Computed values

We ran r2SCAN+rVV10 on AsSe5 (space group Cm) and found that its states at the Fermi level per eV per atom of its element (As 4s) is 0.075, its states at the Fermi level per eV per atom of its element (As 4p) is 0.065 and its states at the Fermi level per eV per atom of its element (Se 4p) is 0.24.
We ran r²SCAN on tetragonal Sc₄AuGa₃ (space group P4/mmm) and found that its width of hyperbolic range is 0.00 eV and its mean interband ε2 from 800 to 2500 nm is 39.
When trigonal ordered NiI₀.₅Br₁.₅ (space group P3̄m1) is calculated with r2SCAN+U+rVV10, the energy of formation is -0.56 eV per atom.
We ran r²SCAN on rhombohedral Y₂Pt₆CuB (space group R3̄m) and found that its mean Bader charge (Y) is 1.88 e, its mean Bader charge (Pt) is -0.72 e, its mean Bader charge (Cu) is 0.12 e and its mean Bader charge (B) is 0.40 e.
When tetragonal Ni₂CuSb (space group I4/mmm) is calculated with r²SCAN, the plasma frequency is 6.67 eV, the rms Fermi velocity is 6.91 ×10⁵ m/s, the resistivity times mean free path is 7.63 ×10⁻¹⁶ Ω m², the lowest plasma frequency is 6.61 eV, the highest plasma frequency is 6.70 eV and the resistivity times mean free path along best axis is 7.60 ×10⁻¹⁶ Ω m².
When hexagonal Mn₃Ni (space group P6₃/mmc) is calculated with r²SCAN, the interband ε2 (3 eV) is 18 and the interband ε2 (5 eV) is 7.7.
When trigonal LiTlTcF₆ (space group P3̄1c) is calculated with r²SCAN, the field gradient Vzz (Tc) is 1.68 ×10²¹ V/m², the field gradient's asymmetry (Tc) is 0.00, the quadrupole coupling size (Tc) is 5.25 MHz, the highest NQR line (Tc) is 0.874 MHz, the field gradient Vzz (F) is 10.2 ×10²¹ V/m² and the field gradient's asymmetry (F) is 0.20.
We ran r²SCAN on cubic HfZrIrCu (space group F4̄3m) and found that its computed band gap with spin-orbit coupling is 0.00 eV.